Computed values

Q: What does PBE0-D3(BJ) on r2SCAN+rVV10 geometries give for one H2O molecule in H-free amorphous silicon oxycarbide with 9 at.% C (Si<sub>42</sub>C<sub>10</sub>O<sub>64</sub> model) (at one cell's lowest site, centred 2.67 Å from the nearest atom of the undisturbed glass, closest contact H to O 1.94 Å) (remark: not checked against measurements; the glass is a bond-switching model; for the intact gas, which may also react with the glass)?
A: The solution energy (from the free gas, negative if bound) is -0.57 eV.

Q: What does DD-PBE0 on r2SCAN geometries give for an extra Cu atom in amorphous SiO2 of ordinary density, built by bond switching (charge 0, mean over cells' lowest sites) (remark: not checked against measurements; the glass is a bond-switching model)?
A: The solution energy (against a free Cu atom) is 0.23 eV.

Task: estimate the r²SCAN result for an extra Sn atom in amorphous TaC (relaxed from the largest voids, mean over sites) (remark: not checked against measurements; a learned potential made the glass; the glass settled further at some sites).
Answer: solution energy (against bulk Sn) 1.49 eV

Q: What does r2SCAN on r2SCAN+rVV10 geometries give for one Ne atom in densified non-crystalline SiO<sub>2</sub> (at one cell's lowest site, centred 3.02 Å from the nearest atom of the undisturbed glass, closest contacts Ne to O 3.03 Å and Ne to O 3.05 Å) (remark: not checked against measurements; the glass is a bond-switching model)?
A: The solution energy (from the free gas, negative if bound) is -0.08 eV.

Q: What does r²SCAN give for substitutional Sn on the Ti site in dititanium nitride (Ti<sub>2</sub>N) [P4<sub>2</sub>/mnm] (remark: not checked against measurements)?
A: The solution energy (against bulk Sn and bulk Ti) is 4.04 eV.

Q: What does r2SCAN+rVV10 on r2SCAN geometries give for interstitial Mo in amorphous TiO<sub>2</sub> (charge +5, Fermi level at mid-gap, mean over cells' lowest sites) (remark: not checked against measurements; a learned potential made the glass)?
A: The solution energy (against bulk Mo) is -4.70 eV and the solution energy (against a free Mo atom) is -10.69 eV.

Task: estimate the rev-vdW-DF2 on r2SCAN+rVV10 geometries result for one HF molecule in amorphous hydrogenated carbon (a-C:H) containing 36 at.% hydrogen (C<sub>96</sub>H<sub>54</sub> model) (at one cell's lowest site, centred 2.6 Å from the nearest atom of the undisturbed glass, closest contact H to C 1.90 Å) (remark: not checked against measurements; the glass is a bond-switching model).
Answer: solution energy (from the free gas, negative if bound) -0.57 eV

Task: estimate the r2SCAN+rVV10 on r2SCAN geometries result for an extra Zn atom in amorphous CaMgSi2O6 (charge 0, mean over cells' lowest sites) (remark: not checked against measurements; a learned potential made the glass).
Answer: solution energy (against bulk Zn) 1.75 eV and solution energy (against a free Zn atom) 0.06 eV

Q: What does RPBE on rescaled r2SCAN geometries give for interstitial F in Mo3Al [Pm-3n] (most stable site, F taken from HF with release of H2) (remark: not checked against measurements)?
A: The solution energy (without zero-point energy) is 4.30 eV and the solution energy (with zero-point energy from r2SCAN) is 4.28 eV.

Q: What does PBEsol on r2SCAN geometries give for an extra Li atom in amorphous LaAlO3 (charge +1, Fermi level at mid-gap, mean over cells' lowest sites) (remark: not checked against measurements; a learned potential made the glass)?
A: The solution energy (against bulk Li) is -1.78 eV and the solution energy (against a free Li atom) is -3.46 eV.

Task: estimate the r2SCAN+rVV10 result for one H2O molecule in a-HfO<sub>2</sub> (at one cell's lowest site, centred 0.93 Å from the nearest atom of the undisturbed glass, closest contact H to O 1.51 Å) (remark: not checked against measurements; a learned potential made the glass; bonds of the glass change; for the intact gas, which may also react with the glass).
Answer: solution energy (from the free gas, negative if bound) -0.38 eV and zero-point correction to the solution energy 0.13 eV

Task: estimate the r2SCAN+rVV10 on r2SCAN geometries result for interstitial Ga in amorphous SiO<sub>2</sub> (charge 0, mean over cells' lowest sites) (remark: not checked against measurements; a learned potential made the glass).
Answer: solution energy (against bulk Ga) 2.40 eV and solution energy (against a free Ga atom) -0.63 eV

Q: What does r²SCAN give for an added Ni atom in a-SiCN:H (H content 39 at.%) (charge +2, Fermi level at mid-gap, mean over cells' lowest sites) (remark: not checked against measurements; the glass is a bond-switching model; the glass settled further in some cells)?
A: The solution energy (against bulk Ni) is 4.11 eV and the solution energy (against a free Ni atom) is -0.48 eV.

Task: estimate the r2SCAN on r2SCAN+rVV10 geometries result for one triplet O2 molecule in carbon-doped oxide (SiCOH) with one CH3 per Si (amorphous Si<sub>22</sub>C<sub>22</sub>O<sub>33</sub>H<sub>66</sub> model) (at one cell's lowest site, centred 2.71 Å from the nearest atom of the undisturbed glass, closest contact O to H 2.53 Å) (remark: not checked against measurements; the glass is a bond-switching model; the search can miss sites where the gas takes an electron or reacts).
Answer: solution energy (from the free gas, negative if bound) -0.06 eV

Task: estimate the RPBE on r2SCAN geometries result for a substitutional Ag impurity in molybdenum (Mo) [Im-3m] (remark: not checked against measurements).
Answer: solution energy (against bulk Ag) 1.97 eV

Task: estimate the r²SCAN result for the B interstitial in titanium (Ti) [P6<sub>3</sub>/mmc] (most stable site, B next to 6 Ti, B taken from B2H6 with release of H2) (remark: this method missed its lab check on heats of solution).
Answer: solution energy (without zero-point energy) -0.28 eV and solution energy (with zero-point energy) -0.62 eV

Q: What does r2SCAN+rVV10 on rescaled r2SCAN geometries give for the H interstitial in niobium mononitride (NbN) [P-6m2] (most stable site, H next to 3 Nb and 6 N, H taken from H2 gas) (remark: not checked against measurements)?
A: The solution energy (without zero-point energy) is 0.60 eV and the solution energy (with zero-point energy from r2SCAN) is 0.76 eV.

Task: estimate the r²SCAN result for interstitial P in amorphous Ta<sub>36</sub>Si<sub>14</sub>N<sub>50</sub> (relaxed from the largest voids, mean over sites) (remark: not checked against measurements; a learned potential made the glass; the glass settled further at some sites).
Answer: solution energy (against bulk P) 0.39 eV

Task: estimate the HSE06 on r2SCAN geometries result for interstitial Ru in amorphous LaAlO<sub>3</sub> (charge +4, Fermi level at mid-gap, mean over cells' lowest sites) (remark: not checked against measurements; a learned potential made the glass).
Answer: solution energy (against a free Ru atom) -1.70 eV

Q: What does r²SCAN give for the bound N–vacancy pair, with the vacancy on the C site, in tantalum monocarbide (TaC) [Fm-3m] (N next to 6 Ta, including the vacancy's formation, N taken from NH3 with release of H2, removed C referred to the pure element) (remark: not checked against measurements)?
A: The solution energy (without zero-point energy) is 0.21 eV and the solution energy (with zero-point energy) is -0.23 eV.

Task: estimate the RPBE on rescaled r2SCAN geometries result for the bound H–vacancy pair, with the vacancy on the N site, in ditantalum nitride (Ta<sub>2</sub>N) [P-31m] (the lowest of the inequivalent N sites, H next to 6 Ta, including the vacancy's formation, H taken from H2 gas, removed N referred to the pure element) (remark: not checked against measurements).
Answer: solution energy (without zero-point energy) 2.40 eV and solution energy (with zero-point energy from r2SCAN) 2.40 eV

Q: What does r2SCAN on r2SCAN+rVV10 geometries give for one H2 molecule in borophosphosilicate glass with a 3:2:14 molar ratio of boron to phosphorus to silicon (model composition Si<sub>28</sub>B<sub>6</sub>P<sub>4</sub>O<sub>75</sub>) (at one cell's lowest site, centred 3.09 Å from the nearest atom of the undisturbed glass, closest contact H to O 2.74 Å) (remark: not checked against measurements; the glass is a bond-switching model)?
A: The solution energy (from the free gas, negative if bound) is -0.05 eV.

Q: What does r²SCAN give for the bound O–vacancy pair, with the vacancy on the Ti site, in titanium trialuminide (TiAl<sub>3</sub>) [I4/mmm] (O next to 3 Al and 1 Ti, including the vacancy's formation, O taken from H2O with release of H2, removed Ti referred to the pure element) (remark: not checked against measurements)?
A: The solution energy (without zero-point energy) is 1.89 eV and the solution energy (with zero-point energy) is 1.67 eV.

Task: estimate the RPBE on r2SCAN geometries result for an extra Ir atom in amorphous Ni60Nb40 (relaxed from the largest voids, mean over sites) (remark: not checked against measurements; a learned potential made the glass).
Answer: solution energy (against bulk Ir) -0.51 eV and solution energy at the easiest hop's saddle (against bulk Ir) 0.90 eV

Q: What does r2SCAN on r2SCAN+rVV10 geometries give for one Ne atom in a-ZrO<sub>2</sub> (at one cell's lowest site, centred 2.18 Å from the nearest atom of the undisturbed glass, closest contact Ne to O 2.39 Å) (remark: not checked against measurements; a learned potential made the glass)?
A: The solution energy (from the free gas, negative if bound) is 0.74 eV.

Task: estimate the r²SCAN result for O trapped at a vacancy in Ag [Fm-3m] (O next to 4 Ag, including the vacancy's formation, O taken from O2 gas) (remark: not checked against measurements).
Answer: solution energy (without zero-point energy) 0.47 eV and solution energy (with zero-point energy) 0.46 eV

Q: What does PBEsol on r2SCAN geometries give for interstitial Ti in amorphous Ta<sub>36</sub>Si<sub>14</sub>N<sub>50</sub> (relaxed from the largest voids, mean over sites) (remark: not checked against measurements; a learned potential made the glass; the glass settled further at some sites)?
A: The solution energy (against bulk Ti) is -1.92 eV.

Q: What does RPBE on r2SCAN geometries give for substitutional Ru on the Ti site in titanium mononitride (TiN) [Fm-3m] (remark: not checked against measurements)?
A: The solution energy (against bulk Ru and bulk Ti) is 4.77 eV.

Q: What does PBE0-D3(BJ) on r2SCAN+rVV10 geometries give for one triplet O2 molecule in amorphous hydrogenated silicon carbide (a-SiC:H) containing 42 at.% hydrogen (Si<sub>40</sub>C<sub>44</sub>H<sub>60</sub> model) (at one cell's lowest site, centred 2.07 Å from the nearest atom of the undisturbed glass, closest contact O to H 1.97 Å) (remark: not checked against measurements; the glass is a bond-switching model; the search can miss sites where the gas takes an electron or reacts)?
A: The solution energy (from the free gas, negative if bound) is 0.27 eV.

Q: What does PBEsol on rescaled r2SCAN geometries give for the B interstitial in ruthenium monosilicide (RuSi) [Pm-3m] (most stable site, B next to 2 Si and 4 Ru, B taken from B2H6 with release of H2) (remark: not checked against measurements)?
A: The solution energy (without zero-point energy) is 2.74 eV and the solution energy (with zero-point energy from r2SCAN) is 2.45 eV.

Task: estimate the r2SCAN+rVV10 on rescaled r2SCAN geometries result for the bound F–vacancy pair, with the vacancy on the Si site, in trinickel silicide (Ni<sub>3</sub>Si) [Pm-3m] (F next to 12 Ni, including the vacancy's formation, F taken from HF with release of H2, removed Si referred to the pure element) (remark: not checked against measurements).
Answer: solution energy (without zero-point energy) 5.37 eV

Q: What does PBEsol on rescaled r2SCAN geometries give for O trapped at a vacancy of Ti in TiSi2 [Fddd] (O next to 2 Si, including the vacancy's formation, O taken from O2 gas, removed Ti referred to the pure element) (remark: not checked against measurements)?
A: The solution energy (without zero-point energy) is 1.62 eV and the solution energy (with zero-point energy from r2SCAN) is 1.64 eV.